tetragonal Ba2MgAg2 [P4/mbm, No. 127], point defect Ca_{Mg}, on 1 of 6 sublattice sites by HISS -> N(E) within ~0.4 eV of E_F 0.607 states/eV per atom
ScSbSe3 [Cm] by rVV10 -> mean atomic volume 26.3 Å^3/atom
tetragonal NiIn5 [I4/mcm, No. 140], neutral point defect V_{In} (10-fold site), 24 atoms/cell by DFT-PBEsol (remark: doubtful) -> N(E) within ~0.4 eV of E_F 0.447 states/eV per atom
tetragonal Ta2Ru5Co [P4/mmm, No. 123], neutral point defect V_{Ru} (next to 8 Ru and 4 Ta), 32-atom simulation cell, with respect to the elemental phases by DFT (r2SCAN) -> ΔE_f 2.52 eV
TiCuAl5 [R3m] by hybrid DFT (HSE06) -> N(E) within ~0.4 eV of E_F 0.478 states/eV per atom
orthorhombic Ti5Ge3 [Fmmm, No. 69], neutral point defect V_{Ti} (14-fold site), 32 atoms/cell by DFT (r2SCAN) -> mean outward displacement of first-shell atoms from the defect site -0.003 angstrom, maximum atomic displacement in the host lattice 0.122 angstrom
trigonal Ti3TaAl2C2 [P3m1, No. 156], point defect Ag_{Ti} (site 2 of 3), on 1 of 12 sublattice sites by SOGGA (remark: doubtful: it includes the strain energy of another functional's geometry) -> substitution energy 3.94 eV
hexagonal NaO [P63/mmc, No. 194], point defect N_{O}, on 1 of 16 sublattice sites by DFT (r2SCAN) -> substitution energy 3.47 eV